First-principles data

formula; system; functional; remark; result
wurtzite ZnO with 66.7% Mg on the cation sublattice; zero stress, single Mg32Zn16O48 SQS, homogeneous polarization switching via the nonpolar h-BN-like phase; DFT (r2SCAN); "the same calculation in r2SCAN+rVV10 missed its lab check; real films switch at far lower fields"; "forward-switching intrinsic E_c, from the steepest gradient of the energy–polarization path 9.6 MV/cm; intrinsic E_c from the steepest slope of the path (backward) 9.7 MV/cm"
a-In-Ga-O (cation ratio In:Ga = 3:1); "O atom (bonded to 3 In; 2.85 Å from the defect) at interstitial H (charge -1; as H on metal; nearest metals In at 1.8 Å, In at 2.0 Å, Ga at 2.8 Å, In at 3.0 Å and Ga at 3.1 Å)"; LAK on r2SCAN geometries; "such values missed their lab check; a learned potential made the glass; usually not the lowest form at this charge"; ¹⁷O NMR quadrupolar coupling parameter C_Q 1.88 MHz